Computed values

According to r2SCAN, CsTl2AlF6 [No. 166] has a ΔE(VB1–VB2) of 0.04 eV.
At the r2SCAN level, BaBi2O6 [No. 162] shows a ΔE(VB1–VB2) of 0.00 eV.
According to r2SCAN+rVV10, C26H26O8 [P-1] has a ΔE(VB1–VB2) of 0.16 eV.
At the r2SCAN level, Na2Ba6Si4O15 [No. 14] shows a ΔE(VB1–VB2) of 0.00 eV.
According to r2SCAN, BaHg2ZnF8 [No. 10] has a ΔE(VB1–VB2) of 0.20 eV.
According to r2SCAN+rVV10, C6H3CsN2O6 [No. 2] has a ΔE(VB1–VB2) of 0.23 eV.
According to r2SCAN+rVV10, indium monotelluride (InTe) [No. 166] has a ΔE(VB1–VB2) of 0.99 eV.
At the r2SCAN+rVV10 level, C8H8Cd2N16 [No. 14] shows a ΔE(VB1–VB2) of 0.00 eV.
At the r2SCAN+rVV10 level, K3TbY2S6 [C2/m] shows a ΔE(VB1–VB2) of 0.00 eV.
At the r2SCAN level, Li7(NH)3(NH2) [Pna21] shows a ΔE(VB1–VB2) of 0.00 eV.
At the r2SCAN+rVV10 level, Sr3PbBr6Cl2 [C2/m] shows a ΔE(VB1–VB2) of 0.41 eV.
At the r2SCAN+rVV10 level, RaSrI4 [No. 166] shows a ΔE(VB1–VB2) of 0.26 eV.
At the r2SCAN level, aluminium tantalate (AlTaO4) [No. 109] shows a ΔE(VB1–VB2) of 0.66 eV.
According to r2SCAN, TlWSbO6 [No. 46] has a ΔE(VB1–VB2) of 0.00 eV.
At the r2SCAN level, Sr2(O2)F2 [No. 12] shows a ΔE(VB1–VB2) of 0.22 eV.
According to r2SCAN+rVV10, Tl3Pb2TaS6 [No. 12] has a ΔE(VB1–VB2) of 0.40 eV.
According to r2SCAN, TlGaMo2O8 [P-3m1] has a ΔE(VB1–VB2) of 0.00 eV.
According to r2SCAN, K3BN2 [No. 167] has a ΔE(VB1–VB2) of 0.00 eV.
According to r2SCAN+rVV10, TlBeGaCl4 [P21/m] has a ΔE(VB1–VB2) of 0.15 eV.
At the r2SCAN level, Sr3B2S6 [No. 15] shows a ΔE(VB1–VB2) of 0.04 eV.
According to r2SCAN+rVV10, Sr3Ce2HfP6 [No. 12] has a ΔE(VB1–VB2) of 0.00 eV.
According to r2SCAN+rVV10, Cs2KPb2Cl7 [I4/mmm] has a ΔE(VB1–VB2) of 0.26 eV.
According to r2SCAN, avogadrite (KBF4) [Pnma] has a ΔE(VB1–VB2) of 0.00 eV.
According to r2SCAN, Sr4MgRe2O12 [No. 166] has a ΔE(VB1–VB2) of 0.00 eV.